formula & symmetry & case & theory & remark & isotropic ¹H hyperfine coupling a [MHz] & axial ¹H hyperfine coupling b (A∥ = a + 2b) [MHz] & net spin on the atom (in its Voronoi cell) [electrons] \\
\hline
polar orthorhombic HfO$_{2}$ & Pca2$_{1}$, no. 29 & tantalum–hydrogen complex (Ta$_\text{Hf}$–H$_\text{i}$), charge -3, spin 1/2, about C1 symmetry, nucleus: H with 1 Ta at 1.79 Å and 2 Hf at 2.04 to 2.22 Å, part of the defect, 1.79 Å from the atom with the most spin & DD-PBE0 on HSE06 geometries & the electron may be partly the host's own & -26.8 & -7.17 & 0.066 \\